CoCuAl (I4mm); PET-OMat-S (machine-learned potential) (remark: without LO-TO splitting); top optical phonon: 312 cm-1
zinc-blende BN, (110) face, 16.6 Å thick layer; PBE0@PBE; ionization energy: 7.99 eV
Hf3Nb2C5 (R-3m, #166); PET-OMAD-S (machine-learned potential); bulk modulus: 250 GPa
TaNbAl6 (P4/mmm, #123), neutral Nb on the Ta site (NbTa), 32-atom supercell; optB88-vdW; density of states within about 0.4 eV of the Fermi level: 0.155 states/eV per atom